Calculated properties

[r2SCAN with HSE06 band edges] PtSi3As2 (P1), C on As's site, site 1a at 0.94 0.56 0.59, in the growth that favours it most: formation energy for EF in the middle of the band gap = 2.10 eV
[r2SCAN+rVV10 with HSE06 band edges] tetragonal AgAl3As2Te2 (P-4m2), strontium dopant on a silver site: (0/+) level relative to the valence band maximum = 1.48 eV, (0/+) level's depth below the conduction band minimum = 0.06 eV